First-principles data

GGA-PBE predicts that Pb2AlTaO6 (space group P4/mmm) has a computed minimum vertical band gap of 1.561 eV.